rev-vdW-DF2 gives V(C)⁰ (site 1 of 2) in graphite (C) (P6₃/mmc, hexagonal) (36 atoms/cell) (remark: doubtful: the moment doesn't fit the electron count, so bands are partly filled on this k-mesh) a cell spin magnetic moment of 0.601 μ_B and a maximum site-projected spin moment of 0.121 μ_B.

GGA-PBEsol gives the (100) surface of ZrO2 (P42/nmc) (3.6 Å film) an ionization energy of 6.14 eV.